Calculated properties

formula	space group	case	method	remark	electron effective mass [m0]
dolomite-type CaB2SnO6	-	at 6 GPa	DFT-PBEsol	-	0.71
Ge2ZrTiO8	P2, #3	-1.5% biaxial strain in the (001) plane	DFT-PBE	-	1.47
GeSn2N4	P2_1/m, #11	+5.4% shear strain between [100] and [010]	DFT (LDA)	-	0.14
ordered AlP0.75As0.25	Pm, #6	-	DFT-PBEsol	doubtful	0.31
PbHgSe2	-	sheet	GLLB-SC	-	0.07
SnSi5C6	Cm	-1.2% biaxial strain in the (001) plane	DFT-PBEsol	-	0.30
BaK2S2	P-3m1, #164	-0.5% uniaxial strain along [11-20]	DFT-PBEsol	-	0.32
LaZnPO	P4/nmm, #129	-0.5% biaxial strain in the (100) plane	DFT-r2SCAN	-	0.26
SrMgOS	R3m, #160	at 8 GPa	DFT-PBEsol	-	0.33
CuSn3O4	Fmm2, #42	-	PW91	doubtful	0.90
Mg2H2GeO5	Imm2, #44	+3% shear strain between [010] and [001]	DFT-PBEsol	-	0.44
TiSiO4	P2, #3	-	DFT-PBEsol	doubtful	5.23
K2TaSbO6	P4/mmm	-	DFT-PBEsol	-	0.23
NaReO4	I41/a	+3.6% biaxial strain in the (001) plane	WC	-	3.76
Ga6AlP2As5	R3m, #160	-2% uniaxial strain along [0001]	DFT-r2SCAN	-	0.13
Sc5GaN6	C2/m, #12	-	RPBE	-	0.27